Simulation summary

Q: What does r2SCAN+U give for LaMnO4 (I41/amd)?
A: The largest spin moment within a sphere is 1.53 μB.